- Ga2Al4AsSb5 (space group P3m1), Pb-for-Al substitution (PbAl) (site 2 of 4), substituted fraction x = 1/16: r2SCAN (remark: doubtful: the moment doesn't fit the electron count, so bands are partly filled on this k-mesh) net magnetic moment of the simulation cell (spin only) 0.556 Bohr magnetons, highest spin magnetic moment among all atomic sites 0.063 Bohr magnetons
- IrNi6Cu (space group P4/mmm), Fe-for-Ni substitution (FeNi) (next to 4 Ir and 8 Ni), substituted fraction x = 1/24: PBEsol (remark: doubtful) net magnetic moment of the simulation cell (spin only) 13.16 Bohr magnetons